{"formula": "3C-SiC", "sg": "F-43m", "case": "N_C–V_Si, 3C polytype, charge -1, C3v symmetry, atom: the defect's N, with 3 Si as neighbours", "xc": "r²SCAN", "largest eigenvalue of the on-site force-constant matrix (all other atoms held fixed) [eV/Å²]": 28.7, "intermediate principal value of the onsite force-constant tensor Φii (all other atoms clamped) [eV/Å²]": 28.6, "minimum principal value of the onsite force-constant tensor Φii (all other atoms clamped) [eV/Å²]": 11.4}
{"formula": "Ge", "case": "P_Ge–Si_Ge, at the measured lattice, charge +1, C3v symmetry, atom: the defect's P, with 1 Si and 3 Ge as neighbours", "xc": "r²SCAN", "largest eigenvalue of the on-site force-constant matrix (all other atoms held fixed) [eV/Å²]": 11.1, "intermediate principal value of the onsite force-constant tensor Φii (all other atoms clamped) [eV/Å²]": 10.6, "minimum principal value of the onsite force-constant tensor Φii (all other atoms clamped) [eV/Å²]": 10.5}
{"formula": "InP", "case": "Be_In–P_In, charge 0, Cs symmetry, atom: the defect's Be, with 4 P as neighbours", "xc": "r²SCAN", "remark": "further local modes may be missing", "largest eigenvalue of the on-site force-constant matrix (all other atoms held fixed) [eV/Å²]": 6.49, "intermediate principal value of the onsite force-constant tensor Φii (all other atoms clamped) [eV/Å²]": 5.88, "minimum principal value of the onsite force-constant tensor Φii (all other atoms clamped) [eV/Å²]": 4.40}
{"formula": "GaAs", "case": "C_As–Sn_Ga, charge 0, C3v symmetry, atom: the defect's C, with 3 Ga and 1 Sn as neighbours", "xc": "r²SCAN", "largest eigenvalue of the on-site force-constant matrix (all other atoms held fixed) [eV/Å²]": 12.8, "intermediate principal value of the onsite force-constant tensor Φii (all other atoms clamped) [eV/Å²]": 12.8, "minimum principal value of the onsite force-constant tensor Φii (all other atoms clamped) [eV/Å²]": 12.4}